| Crystal | System | Theory | Remark | Result |
|---|---|---|---|---|
| (0001)-oriented β-Si3N4 with 6.0 NH2 and 6.0 NH surface species per nm² | band of the Si-C stretch of CH3 bonded to Si (mixed with the skeletal bend at Si bonded to C and three N; rock of CH3 bonded to Si; the lower in wavenumber of 2 such; one mode per cell) at the reacting site after the step N-H* + SiMe2(NMe2)2 → N-SiMe(NMe2)2* + CH4, 1.5 nm² cell | r²SCAN+rVV10 | not checked against measurements; the product may have lower forms | IR intensity per cell from the dynamic dipole normal to the surface 4.5 km/mol |
| AlN(10-10) with 1 ML NH2 atop surface Al and 1 ML H atop surface N (one per site) | band of the rock of NH2 bonded to Al (mixed with the wag of NH2 bonded to Al; the lower in wavenumber of 2 such; 4 modes per cell) at the reacting site after the step N-H* + HfCl4 → N-HfCl3* + HCl, 0.9 nm² cell | PBEsol | not checked against measurements; the product may have lower forms; less sure, as it couples to atoms that were held; rough, from few k-points | infrared band strength per cell, summed over the two in-plane axes 410 km/mol |
| otherwise H-covered Si(001)-2×1 | band of the Ge-H stretch of GeH bonded to Ge and two Si (2 modes per cell) at the reacting site after the step Cl* + H* → HCl(g) (with one atom from each of two neighbouring top atoms that aren't dimerised (GeH-Cl and GeH-H); each site atom also has an outer H), 2.4 nm² cell | PBEsol | not checked against measurements; the product may have lower forms | IR intensity per cell from the dynamic dipole normal to the surface 41 km/mol |
| amorphous SiO2 with 4.1 OH per nm² | band of the bend of OH bonded to Si (mixed with the antisymmetric Si-O stretch of OH bonded to Si; the 3rd highest in wavenumber of 4 such; one mode per cell) at the reacting site before the step O-H* + HfCl4 → O-HfCl3* + HCl, 1.5 nm² cell | r²SCAN+rVV10 | not checked against measurements; one small patch, and a learned potential made the glass | IR intensity per cell from the dynamic dipole normal to the surface 5.4 km/mol |
| hydroxylated α-Al2O3(0001), with 15.3 bridging OH per nm² | band of the skeletal bend at C bonded to three C and Hf (mixed with the skeletal bend at CH bonded to two C and Hf; one mode per cell) at the reacting site after the step O-H* + Hf(MeCp)2Me(OMe) → O-Hf(MeCp)2(OMe)* + CH4, 1.4 nm² cell | PBEsol | not checked against measurements; the product may have lower forms | IR intensity per cell from the dynamic dipole normal to the surface 1.6 km/mol |
| hydroxylated monoclinic HfO2(-111), with 2.3 terminal OH and 2.3 bridging OH per nm² | band of the bend of OH bonded to two Hf (the 2nd highest in wavenumber of 5 such; one mode per cell) at the reacting site before the step O-H* + O-HfCl3* → (O)2HfCl2* + HCl (earlier: HfCl4 binds at O-H and loses Cl as HCl), 1.3 nm² cell | rev-vdW-DF2 | not checked against measurements | IR intensity per cell from the dynamic dipole normal to the surface 14 km/mol |
| Ge(100)-(2×1), with one OH and one H on each dimer, and every OH on the same side of the row | band of the Ge-H stretch of GeH bonded to three Ge (4 modes per cell), 1.3 nm² cell | r²SCAN+rVV10 | not checked against measurements; this method's intensities are noisy on Si and Ge, and weak ones by twofold or more | IR intensity per cell from the dynamic dipole normal to the surface 85 km/mol |
| NH2/OH/NH-terminated amorphous Si2N2O (1.7, 3.4 and 3.4 groups/nm², respectively) | band of the scissor of NH2 bonded to Si (2 modes per cell), 1.2 nm² cell | PBEsol | not checked against measurements; one small patch, and a learned potential made the glass; rough, from few k-points | infrared band strength per cell, summed over the two in-plane axes 13 km/mol |
| diamond(111) with 1 ML of H (one on each surface C atom) | band of the antisymmetric deformation of CH3 bonded to Si (6 modes per cell) at the reacting site after the step C-H* + SiMe3(NMe2) → C-SiMe3* + HNMe2, 0.9 nm² cell | PBEsol | not checked against measurements; the product may have lower forms | IR intensity per cell from the dynamic dipole normal to the surface 6.4 km/mol |
| clean Ru(0001) | band of the up-and-down vibration of H bonded to three Ru (one mode per cell) at the reacting site after the step aniline → NHPh* + H* (aniline dissociates at a bond to H), 1.0 nm² cell | rev-vdW-DF2 | not checked against measurements; the product may have lower forms | IR intensity per cell from the dynamic dipole normal to the surface 0.0 km/mol |
| hydroxylated MgO(111), with 13.1 bridging OH per nm² | band of the antisymmetric Mo-O stretch of O bonded to Mo (one mode per cell) at the reacting site after the step O-H* + MoO2Cl2 → O-MoO2Cl* + HCl, 0.9 nm² cell | PBEsol | not checked against measurements; the product may have lower forms | IR intensity per cell from the dynamic dipole normal to the surface 0.0 km/mol |
| (010) facet of beta-phase Ga2O3 hydroxylated to 5.8 terminal and 5.8 bridging OH sites per nm² | band of the O-H stretch of hydrogen-bonded OH bonded to two Ga (the 2nd highest in wavenumber of 4 such; 2 modes per cell), 1.4 nm² cell | rev-vdW-DF2 | not checked against measurements | IR intensity per cell from the dynamic dipole normal to the surface 120 km/mol |